First-principles data

Crystal  Symmetry  Functional  Result
In(NO3)3·5H2O  C2/c  r2SCAN+rVV10  n(In 5s) per atom summed over filled states 0.5; occupied In 5s band center relative to the valence band maximum -6.46 eV; n(In 5p) per atom summed over filled states 0.8; occupied In 5p band center relative to the valence band maximum -4.81 eV; n(N 2p) per atom summed over filled states 1.8; occupied N 2p band center relative to the valence band maximum -7.52 eV
KAgY2Br8 (potassium silver yttrium bromide)  P2/m  r2SCAN+rVV10  E_above_hull 56 meV atom⁻¹; E_coh 3.84 eV per atom; ρ 4.08 g/cm^3
PrRh3B  Pm-3m  r²SCAN  principal EFG component V_zz at the Pr site 0.00 ×10²¹ V/m²; principal EFG component V_zz at the Rh site -4.29 ×10²¹ V/m²; electric field gradient asymmetry η at the rhodium nucleus 0.00; principal EFG component V_zz at the B site 0.00 ×10²¹ V/m²
PbCdMnF6 (lead cadmium manganese fluoride)  P-31c  r2SCAN+U shifted to the HSE06 gap  n_∞ 1.61; ε_∞ 2.60; index of refraction at 589 nm 1.63; zero-frequency electronic birefringence Δn(0) 0.015; birefringence at 589 nm 0.015; Abbe coefficient 38
In3Te (indium telluride)  P4/mmm  r2SCAN+rVV10  shear modulus of elasticity 12.9 GPa; Young's modulus 34.4 GPa; Poisson ratio 0.33; ρ 7.01 g/cm^3; K 34.3 GPa; A^U 0.27
RbCeAuS3  Cmcm  r2SCAN+rVV10  E_above_hull 5 meV atom⁻¹; E_coh 4.51 eV per atom; ρ 5.59 g/cm^3; formation enthalpy with spin-orbit coupling -1.478 eV per atom
Y10NiSb5 (yttrium nickel antimonide)  Pmc2_1  r2SCAN+rVV10  magnetic moment 0.14 Bohr magnetons per atom
K3Ce2NpSe6  C2/m  r2SCAN+rVV10 shifted to the HSE06 gap  n_∞ 2.21; ε_∞ 4.89; index of refraction at 589 nm 2.36; zero-frequency electronic birefringence Δn(0) 0.192; birefringence at 589 nm 0.293; direct absorption onset at α = 1 μm⁻¹ 2.35 eV
Ba-Cu-Ga-Al compound BaCu2Ga2Al  Cmcm  r²SCAN  DOS at the Fermi level 0.23 per eV per atom
IrSnP (iridium tin phosphide)  P2_1/c  r²SCAN  Fermi-level DOS including spin-orbit effects 0.31 per eV per atom
Y3Cu3Zn8  Immm  r²SCAN  real permittivity ε′ at 633 nm -13; imaginary dielectric function ε_2(633 nm) 17
NiPt(NH3)4(C2O4)2·4H2O  I222  r2SCAN+U+rVV10  avg. Bader vol. (N) 14.9 Å^3; avg. Bader vol. (H) 2.5 Å^3; avg. Bader vol. (Ni) 8.7 Å^3; avg. Bader vol. (Pt) 24.5 Å^3; avg. Bader vol. (C) 5.3 Å^3; avg. Bader vol. (O) 17.4 Å^3
Zn-Ga-Sn compound ZnGa2Sn2  P4/mbm  r²SCAN  cell volume per atom 22.6 Å3/atom
Ba2InMoO6 (barium indium molybdenum oxide)  I4/mmm  HSE06  size of the largest magnetic moment inside any molybdenum atomic sphere 0.50 μ_B
Hf-Nb-Fe compound Hf2NbFe  P4/mmm  r²SCAN  magnitude of C_Q(Nb) 1.13 MHz; position of the highest-frequency peak in the niobium NQR spectrum 0.189 MHz; principal EFG component V_zz at the Fe site 0.03 ×10²¹ V/m²
C3H5N5O  P2_1/c  r2SCAN+rVV10  average Bader charge of C 1.84 e; average Bader charge of H 0.51 e; average Bader charge of O -1.28 e; average Bader charge of N -1.36 e
Na2FeSnO4 (sodium iron tin oxide)  P2/m  r2SCAN+U  largest on-site spin moment (sphere-integrated) 3.49 μ_B
Tl2USnSe4 (thallium uranium tin selenide)  P2/m  HSE06  theoretical lowest direct bandgap 1.26 eV
Ce2F4Se  R-3m  r2SCAN+U shifted to the HSE06 gap  n_∞ 1.94; ε_∞ 3.75; index of refraction at 589 nm 1.98; zero-frequency electronic birefringence Δn(0) 0.011; birefringence at 589 nm 0.012; Abbe coefficient 33
Ca-Mg-Al compound CaMg6Al  Amm2  r²SCAN  n(Al 3p) per atom summed over filled states 3.5; centroid of the occupied Al 3p PDOS (E_F = 0) -2.19 eV
Li3GaN2 (lithium gallium nitride)  Ia-3  r²SCAN  CBM effective mass 0.36 m₀
CaIn4Se7 (calcium indium selenide)  Pmn2_1  r2SCAN+rVV10  elastic modulus c44 4.9 GPa; elastic modulus c55 10.3 GPa; elastic modulus c66 10.1 GPa
ordered Ba0.5Ca0.5PdAl2  Amm2  r²SCAN  heat of formation -0.63 eV per atom
BaCa2Zn2Si2 (barium calcium zinc silicide)  R-3m  r²SCAN  principal EFG component V_zz at the Ba site -5.85 ×10²¹ V/m²; electric field gradient asymmetry η at the barium nucleus 0.00; magnitude of C_Q(Ba) 33.4 MHz; position of the highest-frequency peak in the barium NQR spectrum 16.7 MHz; principal EFG component V_zz at the Ca site 2.09 ×10²¹ V/m²; electric field gradient asymmetry η at the calcium nucleus 0.00
ordered Ta1.5Nb0.5Mn  P4/mmm  r²SCAN  imaginary dielectric function ε_2 (interband only) at 0.5 eV 35; imaginary dielectric function ε_2 (interband only) at 0.75 eV 22; imaginary dielectric function ε_2 (interband only) at 1 eV 32; imaginary dielectric function ε_2 (interband only) at 1.25 eV 47; imaginary dielectric function ε_2 (interband only) at 1.5 eV 35; imaginary dielectric function ε_2 (interband only) at 2 eV 28
LaMnCoC2 (lanthanum manganese cobalt carbide)  I-4m2  r²SCAN  d ln μ/d ln V of the magnetic moment μ 2.53; K 153 GPa
WFeB2 (tungsten iron boride)  Amm2  r²SCAN  cell volume per atom 9.4 Å3/atom
Co2MnSi  P4/mmm  r²SCAN  shear modulus of elasticity 126 GPa; Young's modulus 320 GPa; Poisson ratio 0.27; ρ 7.61 g/cm^3; K 232 GPa; A^U 0.82
C14H9Cl2N  P-1  r2SCAN+rVV10  heat of formation -0.04 eV per atom
La-Rh-Zn compound LaRh2Zn9  I4_1/amd  r²SCAN  colour parameter L* 82; a* coordinate in CIELAB color space -1; b* (CIELAB color) 3; chroma C* 3
Zr-V-Ni compound Zr2VNi  P4/mmm  r²SCAN  ħω_p (intraband, unscreened) 3.09 eV; smallest principal Drude plasma energy ħω_p 2.81 eV; lowest bulk plasmon energy 11.13 eV; quasi-static Q_LSPR (−ε_1/ε_2) at 633 nm 0.08; solar absorptivity of the opaque material 42 %; daylight transmittance of a 10 nm film 24 %
CePd2Si (cerium palladium silicide)  Pnma  r²SCAN  cell volume per atom 18.7 Å3/atom